With rSCAN, we obtain for MgTaVO6 in Cm, No. 8 an orientationally averaged effective hole mass (harmonic average) of 2.095 m_e.
With r2SCAN, we obtain for the Zr5Te4 (101) surface in I4/m, No. 87 (d_slab = 14.3 Å) an average nearest-neighbour interatomic distance of 2.900 Å, a height difference between the highest and lowest nuclei in the film of 13.22 Å and a minimum nearest-neighbour distance of 2.769 Å.